According to r²SCAN+rVV10, a free-standing (011) film of 8 cation layers cut from polar orthorhombic (Pca21) HfO2 (polar axis c, with 1 × (O added as a peroxide) on each face per 37 Å² cell) (remark: not checked against measurements; includes the effect of the field from its faces' net charge; it may have no barrier to the lower form; rough, as the bare film leaves this phase; only metastable) has a peroxide formation energy per added O, referenced to the clean slab and O₂ (negative = exothermic) of 0.826 eV.